Simulation summary

| formula | symmetry | system | method | volume [Å³ per atom] |
|---|---|---|---|---|
| ordered MgHfPt$_2$Sb$_{0.5}$As$_{1.5}$ | C2, #5 | biaxial ε$_∥$ = -2.4%, (001) plane | PBEsol | 19.0 |
| Pt4S | P-421c | - | PBEsol | 14.9 |